Calculated properties

Within transition-state theory on r2SCAN+rVV10 (no better than guessing on published processes), the initial uptake of tetrakis(dimethylamido)hafnium after the inhibitor (dimethylamino)trimethylsilane (100 Pa; a full layer wherever it stays) on clean W(110) vs. hydroxylated m-ZrO₂(-111) with 4.5 bridging OH/nm² (precursor supplied at 10 Pa) (remark: this method missed its lab check on sticking probabilities; first steps on ideal surfaces, not a film's selectivity; this approach missed its lab check on selectivity; uptake on W(110) may be too high) is found to have a log10 of the ratio of the uptake rate on W(110) to that on ZrO₂ at 150 °C of 38.6.